## TiO2(101) (anatase, clean surface), O atom (bonded to C, and to Ti of the surface) of intact adsorbed EtCOOH, surface coverage 0.86 nm⁻²
r2SCAN+rVV10 results
bond distance R(O–C): 1.24 Å
O–Ti bond length to the surface: 2.09 Å
vertical distance above the highest heavy atom of the adsorbate-free surface: 1.2 Å

## α-cristobalite SiO2(101) slab with single (Q3) silanols at a coverage of 4.9 nm⁻², O atom (in a molecule with no bond to the surface; bonded to C and P; one of 3 alike) of intact adsorbed PO(OMe)3, surface coverage 0.61 nm⁻²
r2SCAN+rVV10 results
bond distance R(O–C): 1.45 Å
bond distance R(O–P): 1.56 Å
vertical distance above the highest heavy atom of the adsorbate-free surface: 2.5 Å